Simulation summary

DFT (PBE) run on Ti4C3N (Pm-3m), [001] axis strained uniaxially by +3% finished: density of states within about 0.2 eV of the Fermi energy = 0.223 states/eV per atom
DFT (PBE) run on NbSTe (R3m) finished: density of states within about 0.2 eV of the Fermi energy = 0.966 states/eV per atom, mean Fermi velocity ⟨vF⟩ = 2.202 10⁵ m/s
DFT (PBE) run on rock-salt TaC finished: density of states within about 0.2 eV of the Fermi energy = 0.321 states/eV per atom, mean Fermi velocity ⟨vF⟩ = 9.453 10⁵ m/s
DFT-LDA run on PtAu (R-3m) finished: density of states within about 0.2 eV of the Fermi energy = 0.579 states/eV per atom, mean Fermi velocity ⟨vF⟩ = 6.514 10⁵ m/s
r2SCAN meta-GGA run on WReSe2Te2 (P3m1) finished: density of states within about 0.2 eV of the Fermi energy = 0.312 states/eV per atom, DOS spin polarization near EF = 91.71 %, highest spin magnetic moment among all atomic sites = 1.031 μ_B
rev-vdW-DF2 run on SnGeSe4 (P-3m1) (remark: doubtful) finished: density of states within about 0.2 eV of the Fermi energy = 0.267 states/eV per atom
DFT (PBE) run on PbSn (I-4m2) finished: density of states within about 0.2 eV of the Fermi energy = 0.574 states/eV per atom, mean Fermi velocity ⟨vF⟩ = 11.65 10⁵ m/s
RPBE run on RuNiTi2 (P4/mmm), using the RuNiAl2 cell parameters finished: density of states within about 0.2 eV of the Fermi energy = 0.969 states/eV per atom, mean Fermi velocity ⟨vF⟩ = 3.050 10⁵ m/s
r2SCAN meta-GGA run on TiTaNi2Si4 (P2/m) finished: density of states within about 0.2 eV of the Fermi energy = 0.489 states/eV per atom
rVV10 run on YSnPI2 (P-6m2), at 6 gigapascals (remark: doubtful) finished: density of states within about 0.2 eV of the Fermi energy = 0.215 states/eV per atom
DFT-LDA run on CuO (P4/nmm) finished: density of states within about 0.2 eV of the Fermi energy = 0.509 states/eV per atom, mean Fermi velocity ⟨vF⟩ = 4.705 10⁵ m/s
DFT (PBE) run on WNi (R-3m) finished: density of states within about 0.2 eV of the Fermi energy = 1.086 states/eV per atom, mean Fermi velocity ⟨vF⟩ = 4.272 10⁵ m/s
r²SCAN+rVV10 run on Cd3SeTe2 (P-3m1) (remark: doubtful) finished: density of states within about 0.2 eV of the Fermi energy = 0.244 states/eV per atom
PBEsol+D3(BJ) run on Ga4N3Sb (Amm2) (remark: doubtful) finished: density of states within about 0.2 eV of the Fermi energy = 0.158 states/eV per atom
LAK run on In4O4TeSe (Cmmm), using the Bi4O4TeSe cell parameters finished: density of states within about 0.2 eV of the Fermi energy = 0.234 states/eV per atom
PBE+D3(BJ) run on CdHgO2 (P4/mmm) finished: density of states within about 0.2 eV of the Fermi energy = 0.169 states/eV per atom, mean Fermi velocity ⟨vF⟩ = 3.534 10⁵ m/s